Calculations on monoclinic Tl2SnF2Cl4 (No. 12) with r²SCAN+rVV10 yield a formation energy of -1.68 eV per atom.
Calculations on the point defect Cd(Ag) (site 2 of 2) in monoclinic Sc3PdAg3O8 (No. 12) (sublattice concentration 1/6) with DFT (r2SCAN) yield a net spin moment of the cell of 1 μB and a largest spin moment on one atom of 0.306 μB.